{"formula": "CrSnSe3", "sg": "R-3, #148", "xc": "r2SCAN+rVV10", "average Bader volume of Cr [Å³]": 11.3, "average Bader volume of Sn [Å³]": 21.6, "average Bader volume of Se [Å³]": 28.8}
{"formula": "B2 YbZn", "sg": "Pm-3m", "xc": "DFT-r2SCAN", "average Bader volume of Yb [Å³]": 18.1, "average Bader volume of Zn [Å³]": 26.4}
{"formula": "PdTi2Se6", "sg": "C2/m, #12", "xc": "r2SCAN+rVV10", "average Bader volume of Pd [Å³]": 18.2, "average Bader volume of Ti [Å³]": 9.6, "average Bader volume of Se [Å³]": 26.7}
{"formula": "CaRh3Ge2", "sg": "P6/mmm, #191", "xc": "DFT-r2SCAN", "average Bader volume of Ca [Å³]": 13.8, "average Bader volume of Rh [Å³]": 19.7, "average Bader volume of Ge [Å³]": 14.7}
{"formula": "Ta6CrRu3", "sg": "P2_1/m, #11", "xc": "DFT-r2SCAN", "average Bader volume of Ta [Å³]": 15.0, "average Bader volume of Cr [Å³]": 13.0, "average Bader volume of Ru [Å³]": 18.6}
{"formula": "La2FeZnC", "sg": "P4/mmm, #123", "xc": "DFT-r2SCAN", "average Bader volume of La [Å³]": 23.5, "average Bader volume of Fe [Å³]": 18.6, "average Bader volume of Zn [Å³]": 27.7, "average Bader volume of C [Å³]": 14.5}
{"formula": "Zr3Fe8Al", "sg": "P3m1", "xc": "DFT-r2SCAN", "average Bader volume of Zr [Å³]": 14.2, "average Bader volume of Fe [Å³]": 14.6, "average Bader volume of Al [Å³]": 13.0}
{"formula": "Ba2Au6Si3", "sg": "P-62m, #189", "xc": "DFT-r2SCAN", "average Bader volume of Ba [Å³]": 23.9, "average Bader volume of Au [Å³]": 24.9, "average Bader volume of Si [Å³]": 15.8}
{"formula": "TiVO3", "sg": "R-3, #148", "xc": "r2SCAN+U", "average Bader volume of Ti [Å³]": 7.0, "average Bader volume of V [Å³]": 9.3, "average Bader volume of O [Å³]": 12.0}
{"formula": "Ag4AuSe2", "sg": "Cc, #9", "xc": "DFT-r2SCAN", "average Bader volume of Ag [Å³]": 18.2, "average Bader volume of Au [Å³]": 20.9, "average Bader volume of Se [Å³]": 24.1}
{"formula": "Zn5Ga", "sg": "P-62m, #189", "xc": "DFT-r2SCAN", "average Bader volume of Zn [Å³]": 15.1, "average Bader volume of Ga [Å³]": 16.9}
{"formula": "BaSr2Ag3", "sg": "P4/mmm, #123", "xc": "DFT-r2SCAN", "average Bader volume of Ba [Å³]": 30.0, "average Bader volume of Sr [Å³]": 21.5, "average Bader volume of Ag [Å³]": 37.7}
{"formula": "CsCl-type LuHg", "xc": "DFT-r2SCAN", "average Bader volume of Lu [Å³]": 16.2, "average Bader volume of Hg [Å³]": 31.1}
{"formula": "P2Se", "sg": "Pm, #6", "xc": "r2SCAN+rVV10", "average Bader volume of P [Å³]": 21.5, "average Bader volume of Se [Å³]": 29.9}
{"formula": "Fe3Pt7", "sg": "C2/m, #12", "xc": "DFT-r2SCAN", "average Bader volume of Fe [Å³]": 9.7, "average Bader volume of Pt [Å³]": 16.7}
{"formula": "Sr2MgHfS5", "sg": "Cmc2_1, #36", "xc": "DFT-r2SCAN", "average Bader volume of Sr [Å³]": 18.9, "average Bader volume of Mg [Å³]": 6.0, "average Bader volume of Hf [Å³]": 12.6, "average Bader volume of S [Å³]": 31.3}